Computed values

* *CH3N → *CH3 + *N over Rh(111): rev-vdW-DF2 (remark: this method missed its lab check) activation energy from the adsorbed reactant 1.60 eV
* the reaction CHNH* → CH* + NH* on Mo(321): optB88-vdW//rev-vdW-DF2 (remark: the same calculation in rev-vdW-DF2 missed its lab check) activation energy from the adsorbed reactant 0.57 eV
* aluminum–ligand bond scission Al(N(CH3)2)I2* → AlI2* + N(CH3)2* on Al/Sc-terminated Al3Sc(111): optB88-vdW//rev-vdW-DF2 (remark: the same calculation in rev-vdW-DF2 missed its lab check) activation energy from the adsorbed reactant 0.89 eV, transition-state energy relative to the gas-phase reactant -1.54 eV
* CCHCHCCHCC* dissociation into CHCHC* and CCHCC* on Ru(10-15): optB88-vdW//rev-vdW-DF2 (remark: the same calculation in rev-vdW-DF2 missed its lab check) activation energy from the adsorbed reactant 1.28 eV
* SiCl2I2(ads) → SiCl2I(ads) + I(ads) on Si-terminated tetragonal MoSi2(112): r²SCAN+rVV10//rev-vdW-DF2 (remark: the same calculation in rev-vdW-DF2 missed its lab check; an adsorbate has partly split) activation energy from the adsorbed reactant 0.18 eV
* the reaction Mo(NH3)(Cp)* → Mo(NH3)* + (Cp)* on Mo/N-terminated β-Mo2N(001): optB88-vdW//rev-vdW-DF2 (remark: the same calculation in rev-vdW-DF2 missed its lab check; DFT didn't follow the whole path) activation energy from the adsorbed reactant 0.84 eV
* dissociation of adsorbed N2 into 2 adsorbed N atoms on Al/Ni-terminated NiAl(110): RPBE//rev-vdW-DF2 (remark: the reactant is unbound in this method, so this means little) activation energy from the adsorbed reactant 2.43 eV
* the reaction Al(C2H5)2(acac)* → Al(C2H5)2* + acac* on Al-terminated RuAl(100), acac: acetylacetonate: r²SCAN+rVV10//rev-vdW-DF2 (remark: the same calculation in rev-vdW-DF2 missed its lab check; only an estimate, as no saddle converged) activation energy from the adsorbed reactant 2.32 eV, transition-state energy relative to the gas-phase reactant -0.41 eV